Crystal  Space group  Method  Result
Hf2TiC2  R-3m  GGA-PBEsol  lowest ω_opt(Γ) (< 0 if imaginary) 94.23 cm⁻¹; 300 K lattice-scattering resistivity in the basal plane 15.38 μΩ cm; ρ_ph(300 K) along c 27.91 μΩ cm; electron-phonon mass enhancement parameter λ 0.191; mean free path l_e of conduction electrons at 300 K 10.71 nm
TaRh₂Zn  I4/mmm, #139  HSE  E_form -0.79 eV atom⁻¹